- YGaN₂ (R-3m, rhombohedral), constrained to the YInN₂ lattice: PBE0@PBE calculated smallest direct gap 2.585 eV
- YTiO₃ (Pm-3m, cubic): GGA-PBE density 5.230 g/cm³, mean distance to the nearest neighbour 2.104 Å, lattice constant a 3.886 Å, mean distance from the Ti site to its 6 nearest neighbours 1.943 Å
- CoAl (cobalt aluminide) (P-6m2, hexagonal): GGA-PBE density 5.813 g/cm³, mean distance to the nearest neighbour 2.466 Å, lattice constant a 2.735 Å, lattice constant c 3.789 Å, mean distance from the Al site to its 12 nearest neighbours 2.601 Å; vs experiment: CoAl (cubic, Pm-3m): density 6.04 g/cm³ (theoretical density)
- ilmenite CdSnO3 (R-3): MACE-MPA-0 (machine-learned potential) energy relative to the Cm structure -125.0 meV/atom
- MnSbS₃ (R-3, rhombohedral), -2.4% (0001) biaxial strain: optB88-vdW+U (remark: doubtful: the gap is so narrow that the bands may be crossed or inverted) calculated band gap 0.0 eV
- SnBiSbTe4, sheet: GGA-PBE electron affinity 4.4 eV
- TiTaMo₂ (Imm2, orthorhombic), +3% (100) biaxial strain: GGA-PBEsol volume 17 Å³/atom
- CoAuSn₂ (P-3m1, trigonal): r²SCAN (remark: doubtful: it includes the strain energy of another functional's geometry) formation energy 0.0 eV/atom
- Nb₂W₅ (C2/m, monoclinic), +2% axial strain in the [100] direction: GGA-PBEsol longest distance from Nb to its first shell of neighbours 2.822 Å, mean transverse strain -0.626 %
- AlSe (C2/m): rev-vdW-DF2 mean electron effective mass 0.42 m_e
- Cr₃CoAs₄ (P2/m, monoclinic): revPBE density of states within about 0.2 eV of the Fermi level 0.689 states/eV per atom, spin polarisation near the Fermi level 0.88 %, largest spin moment on one atom 2.345 μB
- AgInSn (F-43m): PBE+D3(BJ) formation energy 0.1 eV/atom